[PET-OMat-S+D3(BJ) (machine-learned potential)] Si3Ge3N8 [C2]: shear modulus (Hill average) = 126.9 GPa, Young's modulus (Hill average) = 320.1 GPa, highest zone-centre vibration of the computed cell = 914.7 cm⁻¹, energy of mixing from Ge3N4 and Si3N4 in the I-43d structure = 1.499 meV/atom
[PET-OMat-S (machine-learned potential)] HfPdBi [I4mm]: shear modulus (Hill average) = 19.62 GPa, Young's modulus (Hill average) = 54.71 GPa, elastic constant C11 = 123.2 GPa, elastic constant C12 = 85.77 GPa, elastic constant C13 = 68.91 GPa, elastic constant C33 = 97.92 GPa